First-principles data

rev-vdW-DF2 run on monoclinic hafnium tin platinum selenide HfSn₂PtSe₈ [No. 8] finished: E_f = -0.57 eV atom⁻¹
OFR2 run on NbCoTe2 [Cmce] (remark: doubtful: it includes the strain energy of another functional's geometry) finished: E_f = -0.40 eV atom⁻¹
r2SCAN run on tetragonal barium rhodium boride BaRhB [No. 129] finished: E_f = -0.47 eV atom⁻¹
SevenNet-0 (machine-learned potential) run on LN-type SnZnO₃ finished: E_f = -1.56 eV atom⁻¹
r2SCAN run on monoclinic VCaAs₂O₈ [No. 12] (remark: doubtful: it includes the strain energy of another functional's geometry) finished: E_f = -2.09 eV atom⁻¹
r2SCAN run on monoclinic Rh-Pt compound Rh₃Pt₇ [No. 12] finished: E_f = -0.02 eV atom⁻¹
PET-OMat-S (machine-learned potential) run on monoclinic Pt-Co-Ru-Al compound PtCo₂Ru₂Al₅ [No. 12] finished: E_f = -0.48 eV atom⁻¹
HSE06 run on triclinic PbSnCd₂As₂Sb₂ [No. 1] (remark: doubtful: it includes the strain energy of another functional's geometry) finished: E_f = -0.07 eV atom⁻¹
TM run on rhombohedral RbCsBr₂F₁₂ [No. 166] (remark: doubtful: it includes the strain energy of another functional's geometry) finished: E_f = -1.56 eV atom⁻¹
HSE06 run on monoclinic strontium silver zirconium selenide Sr₂Ag₂ZrSe₅ [No. 12] finished: E_f = -1.40 eV atom⁻¹
r2SCAN run on orthorhombic lanthanum tin oxide La₂SnO₅ [No. 55] finished: E_f = -3.01 eV atom⁻¹
PET-OMat-S (machine-learned potential) run on TiNiSi-type AlPdY finished: E_f = -0.89 eV atom⁻¹
rVV10 run on monoclinic SnSSe [No. 15] finished: E_f = -0.40 eV atom⁻¹
LDA run on cubic nickel antimonide Ni₃Sb [No. 221] (remark: doubtful: it includes the strain energy of another functional's geometry) finished: E_f = -0.17 eV atom⁻¹; vs experiment: Ni3Sb (δ, Pmmn): formation enthalpy -0.195 eV/atom
PBEsol run on hexagonal Sr-Rh-Ga compound Sr₆RhGa₂ [No. 189] finished: E_f = -0.23 eV atom⁻¹
MACE-MPA-0 (machine-learned potential) run on Co2Cu2Al [R-3m] finished: E_f = -0.01 eV atom⁻¹
HSE06 run on trigonal gold tin arsenide AuSnAs [No. 156] (remark: doubtful: it includes the strain energy of another functional's geometry) finished: E_f = 0.03 eV atom⁻¹
PBEsol run on cubic Nb-Mn-Ir-Al compound NbMnIrAl [No. 216] finished: E_f = -0.53 eV atom⁻¹
vdW-DF-cx run on RuRh2Pt [I-4m2] (remark: doubtful: it includes the strain energy of another functional's geometry) finished: E_f = 0.01 eV atom⁻¹
PET-MAD-S 1.6+D3(BJ) (machine-learned potential) run on trigonal Cs-Na-Li-Bi compound CsNaLi₄Bi₂ [No. 156] finished: E_f = -0.57 eV atom⁻¹
r2SCAN+rVV10 run on tetragonal Sc-Pd-Zn compound Sc₅Pd₄Zn [No. 123] finished: E_f = -0.83 eV atom⁻¹
PBEsol run on tetragonal Rh-Pd-Al compound Rh₄PdAl₅ [No. 123] finished: E_f = -1.04 eV atom⁻¹
r2SCAN run on tetragonal Ti-Ag compound Ti₃Ag [No. 129] finished: E_f = 0.01 eV atom⁻¹
LDA run on tetragonal Ti-Co-Ni-Cu compound TiCoNiCu [No. 99] (remark: doubtful: it includes the strain energy of another functional's geometry) finished: E_f = -0.28 eV atom⁻¹